| Formula | Space group | Theory | Remark | Highest Γ-point phonon frequency [cm⁻¹] |
|---|---|---|---|---|
| Bi1 Cs1 Ge1 I6 | P312 | r²SCAN | without LO-TO splitting | 146 |